Calculated properties

crystal, symmetry, method, remark, formation energy referenced to the P42/mnm phases of CuC4N6 and CoC4N6 [meV per atom]
CoCuC8N12, Cmmm, LDA+U, not the ground state; doubtful: it includes the strain energy of another functional's geometry, 18.62